Simulation summary

formula, functional, remark, deepest-site binding energy relative to ½ O2 (negative if favourable) [eV], ΔE vs a pristine-sheet adatom (deepest site) [eV]
"one O atom on free-standing monolayer h-BN, four-atom hole around one N (that N and its three neighbours removed)", rev-vdW-DF2 on r2SCAN+rVV10 geometries, barely checked against measurements; bonds of the sheet break open, -2.05, -3.18